First-principles data

CoCuSn4 (P4/mmm) / MACE-MPA-0 (machine-learned potential) / elastic constant C44: 13.63 GPa / Poisson's ratio (Hill average): 0.358 / longitudinal speed of sound in a polycrystal: 3.538 km/s / transverse speed of sound in a polycrystal: 1.663 km/s / elastic Debye temperature: 200.8 K
OsPdAs (F-43m) / PBEsol / elastic constant C44: 68.75 GPa / Poisson's ratio (Hill average): 0.333 / longitudinal speed of sound in a polycrystal: 5.032 km/s / transverse speed of sound in a polycrystal: 2.518 km/s / elastic Debye temperature: 335.7 K
Zr3PtPd2Al3 (P-62m) / SevenNet-0 (machine-learned potential) / elastic constant C44: 15.53 GPa / Poisson's ratio (Hill average): 0.464 / longitudinal speed of sound in a polycrystal: 4.263 km/s / transverse speed of sound in a polycrystal: 1.104 km/s / elastic Debye temperature: 143.0 K
Au2PdInSb (P3m1) / PET-OMat-S (machine-learned potential) / elastic constant C44: 34.46 GPa / Poisson's ratio (Hill average): 0.437 / longitudinal speed of sound in a polycrystal: 2.906 km/s / transverse speed of sound in a polycrystal: 0.975 km/s / elastic Debye temperature: 117.1 K
RuRhInSn (F-43m) / optB88-vdW / elastic constant C44: 44.45 GPa / Poisson's ratio (Hill average): 0.375 / longitudinal speed of sound in a polycrystal: 4.360 km/s / transverse speed of sound in a polycrystal: 1.952 km/s / elastic Debye temperature: 252.6 K
Ni2AgSb (Fm-3m) / BEEF-vdW / elastic constant C44: 43.51 GPa / Poisson's ratio (Hill average): 0.395 / longitudinal speed of sound in a polycrystal: 4.010 km/s / transverse speed of sound in a polycrystal: 1.669 km/s / elastic Debye temperature: 226.8 K
Pb2GeSn (P-4m2) / PET-OMAD-S (machine-learned potential) / elastic constant C44: 18.83 GPa / Poisson's ratio (Hill average): 0.333 / longitudinal speed of sound in a polycrystal: 2.803 km/s / transverse speed of sound in a polycrystal: 1.402 km/s / elastic Debye temperature: 143.4 K
CaRhPtO6 (P312) / PET-OMat-S (machine-learned potential) / elastic constant C44: 41.40 GPa / Poisson's ratio (Hill average): 0.311 / longitudinal speed of sound in a polycrystal: 4.875 km/s / transverse speed of sound in a polycrystal: 2.552 km/s / elastic Debye temperature: 359.6 K
MoAl2Cu (P4/mmm) / PET-OMat-S (machine-learned potential) / elastic constant C44: 71.89 GPa / Poisson's ratio (Hill average): 0.360 / longitudinal speed of sound in a polycrystal: 5.633 km/s / transverse speed of sound in a polycrystal: 2.634 km/s / elastic Debye temperature: 363.2 K
BaPt (R-3m) / PBEsol / elastic constant C44: 2.11 GPa / Drude plasma energy (in the basal plane): 1.708 eV / resistivity times mean free path, ρλ (mean over directions): 43.32 10⁻¹⁶ Ω m² / resistivity times mean free path, ρλ (in the basal plane): 50.35 10⁻¹⁶ Ω m² / resistivity times mean free path, ρλ (along c): 33.87 10⁻¹⁶ Ω m² / Poisson's ratio (Hill average): 0.366
AgMn2GaSe4 (I-42m) / PBEsol (remark: not the ground state) / elastic constant C44: 19.16 GPa / largest spin moment on one atom: 4.277 μB / Poisson's ratio (Hill average): 0.385 / longitudinal speed of sound in a polycrystal: 3.898 km/s / transverse speed of sound in a polycrystal: 1.688 km/s / elastic Debye temperature: 196.2 K
W3IrPt2 (P4/mmm) / PBEsol / elastic constant C44: 215.2 GPa / Drude plasma energy (mean over directions): 5.599 eV / Drude plasma energy (in the basal plane): 6.298 eV / Drude plasma energy (along c): 3.835 eV / resistivity times mean free path, ρλ (mean over directions): 9.224 10⁻¹⁶ Ω m² / resistivity times mean free path, ρλ (in the basal plane): 7.471 10⁻¹⁶ Ω m²
SrCuGe3 (I4mm) / SevenNet-0 (machine-learned potential) / elastic constant C44: 13.55 GPa / Poisson's ratio (Hill average): 0.397 / longitudinal speed of sound in a polycrystal: 3.625 km/s / transverse speed of sound in a polycrystal: 1.496 km/s / elastic Debye temperature: 184.2 K
Zr3Pt2 (P-3m1) / PET-MAD-S 1.6 (machine-learned potential) (remark: doubtful: it relaxed to a cell whose proportions differ from the given one's by over 8%) / elastic constant C44: 11.67 GPa / Poisson's ratio (Hill average): 0.453
BaPdCuAl (R3m) / PBEsol / elastic constant C44: -3.86 GPa / Drude plasma energy (mean over directions): 4.616 eV / Drude plasma energy (in the basal plane): 5.419 eV / Drude plasma energy (along c): 2.280 eV / resistivity times mean free path, ρλ (mean over directions): 15.64 10⁻¹⁶ Ω m² / resistivity times mean free path, ρλ (in the basal plane): 11.92 10⁻¹⁶ Ω m²
Ag3CuAl4 (P4/mmm) / PET-OMAD-S (machine-learned potential) / elastic constant C44: 12.83 GPa / Poisson's ratio (Hill average): 0.396 / longitudinal speed of sound in a polycrystal: 4.567 km/s / transverse speed of sound in a polycrystal: 1.897 km/s / elastic Debye temperature: 256.9 K